L10 CoPt [P4/mmm], In substituting for Pt, 25% In
functional: HSE03
density of states N(E) averaged over approximately E_F ± 0.4 eV: 0.362 states/eV per atom
spin polarization P close to the Fermi level: -41.88 %
net spin magnetisation per cell: 9.191 μB
max. atomic spin moment m_s: 2.313 μB